DFT results

## amorphous InGaZnO₄, Ga atom (bonded to 4 O at 1.83 to 1.91 Å), non-defective cell, melt-quench realization 2
r2SCAN with semicore states results
remark: such values missed their lab check; a learned potential made the glass
⁷¹Ga quadrupolar coupling constant C_Q: 18.0 MHz

## amorphous Ga₂O₃, Ga atom (bonded to 5 O at 1.85 to 2.15 Å) (the lower in coupling of 2 such), non-defective cell, melt-quench realization 2
LAK on r2SCAN geometries results
remark: such values missed their lab check; a learned potential made the glass
⁷¹Ga quadrupolar coupling constant C_Q: -21.4 MHz